Compound; System; Functional; Remark; ⁷¹Ga quadrupole coupling constant (C_Q) [MHz]
InGaZnO₄ in the amorphous state; "Ga atom (bonded to 5 O; 3.60 Å from the defect) at an O vacancy (charge 0; the missing O was bonded to 1 In, 1 Ga and 2 Zn; nearest metals Ga at 1.5 Å, Zn at 1.7 Å, In at 2.3 Å, Zn at 2.6 Å and Zn at 3.3 Å)"; LAK on r2SCAN geometries; "such values missed their lab check; a learned potential made the glass"; 15.4